Calculated properties

Compound	Method	Remark	Result
amorphous Sc$_{0.7}$Al$_{0.3}$O$_{1.5}$ on an InSb substrate	r2SCAN with hybrid band edges	a learned potential made the glass; this method failed its lab check	ΔE$_c$ (insulator relative to the semiconductor) 3.36 eV; ΔE$_v$ (hole barrier) 2.921 eV
Fm-3m Pd(111) on P63/mmc WSe2(0001)	r2SCAN+rVV10	this method failed a lab check: work of separation	interfacial work of separation 1.28 J m-2
Sn(100) on PbWO4(101) (scheelite structure)	r2SCAN+rVV10 with HSE06 band edges	-	n-type SBH 1.86 eV
PtSTe/HfSSe vdW heterojunction	HSE06 with r2SCAN's spin-orbit shift	-	calculated band gap E$_g$ of the bottom layer 1.411 eV; calculated band gap E$_g$ of the top layer 1.230 eV
SrN$_2$O$_6$ (111) [Pa-3] deposited on MoTe$_2$ (0001) [P6$_3$/mmc]	r2SCAN+rVV10 with HSE06 band edges	-	hole barrier from the film into the substrate -4.67 eV; electron barrier from the substrate into the film -0.10 eV
amorphous Ga$_{0.6}$Pr$_{0.4}$O$_{0.91}$N$_{0.39}$ on a GaN substrate	dielectric-dependent PBE0	a learned potential made the glass; 4f levels left out	calculated energy gap of the insulator 3.807 eV
Im-3m Cs(110) on F-43m LiZnP(110)	r2SCAN+rVV10 with HSE06 band edges	this method failed a lab check: a barrier's change between two metals on one substrate	n-type SBH 1.24 eV; p-type SBH 0.62 eV
MgAg in contact with H-terminated diamond (100)	r2SCAN with HSE06 band edges	this method failed its lab check	n-type SBH 4.49 eV; p-type SBH 0.81 eV
interface of In$_{0.375}$Al$_{0.0625}$Ga$_{0.5625}$As with In$_{0.8125}$Ga$_{0.1875}$As$_{0.125}$P$_{0.875}$, (001) orientation, at the in-plane lattice constant of InP	HSE06 + spin-orbit coupling	-	electron barrier from the first layer into the second layer 0.195 eV; hole barrier from the first layer into the second layer 0.346 eV; calculated band gap E$_g$ of the first layer 0.719 eV; calculated band gap E$_g$ of the second layer 1.259 eV
TiN in contact with AlGaN$_2$ (10-10)	r2SCAN with HSE06 band edges	this method failed its lab check	n-type SBH 1.09 eV; p-type SBH 3.09 eV
Cr (100) contact to 1L WSe$_2$	r2SCAN+rVV10	-	unrelaxed work of separation W$_{sep}$ 1.695 J m-2; interlayer distance 2.385 Å; WF of the contact 4.171 eV; vacuum level (VL) shift due to the added sheet -0.062 eV
CdSe (11-20) [P6$_3$mc] deposited on CsAuCl$_3$ (001) [I4/mmm]	r2SCAN+rVV10 with HSE06 band edges	-	hole barrier from the film into the substrate -0.07 eV; electron barrier from the substrate into the film 0.55 eV
Pd$_2$Si (0001) [P-62m]/WS$_2$ (0001) [P6$_3$/mmc]	r2SCAN+rVV10	this method failed a lab check: work of separation	interfacial work of separation 1.02 J m-2
amorphous HfO$_2$ with a crystalline Mo$_3$HfC$_4$ metal gate, interfacial oxygen 7 nm⁻²	r2SCAN with HSE06 band edges	a learned potential made the glass; doubtful	p-type SBH 3.619 eV
Ti(0001) on Ti-ended Ti3SiC2(0001) (312 MAX structure)	r2SCAN+rVV10	this method failed its lab check	interfacial work of separation 4.11 J m-2; work of adhesion W$_{ad}$ (at most 2γ_metal) 4.11 J m-2
Im-3m Nb(110) on P31c Si3N4(10-10)	r2SCAN+rVV10	this method failed a lab check: work of separation	interfacial work of separation 4.01 J m-2